First-principles data

c-silicon, vacancy-Ge pair (V_{Si}–Ge_{Si}), charge -1, spin 3/2, about C3v symmetry, nucleus: Si with 4 Si at 2.36 to 2.37 Å, 2.36 Å from the atom with the most spin, mean of 6 alike
functional: DD-PBE0 on HSE06 geometries
remark: the ground state is unsure; the isotropic part lacks core polarization
Si-29 contact hyperfine constant: -3.65 MHz
²⁹Si anisotropic hyperfine parameter b (with A∥ = a + 2b): -1.32 MHz